Simulation summary

formula & system & functional & remark & decades of uptake selectivity, TiN(100) over SiO$_2$, at 250 °C & decades of uptake selectivity, TiN(100) over SiO$_2$, at 400 °C & decades of uptake selectivity, TiN(100) over SiO$_2$, at 550 °C \\
\hline
bare (100) face of TiN vs. amorphous SiO$_2$ with 4.1 OH per nm² & initial uptake of WF6 after the inhibitor acetylacetone (enol) (100 Pa; a layer with a one-molecule gap in each cell wherever it stays), precursor at 10 Pa & transition-state theory on rev-vdW-DF2//r²SCAN+rVV10 (no better than guessing on published processes) & this method missed its lab check on sticking probabilities; first steps on ideal surfaces, not a film's selectivity; one patch of a glass that a learned potential made; the slab has a lower form; this approach missed its lab check on selectivity; uptake on TiN(100) is rough & 7.0 & 6.0 & 5.2 \\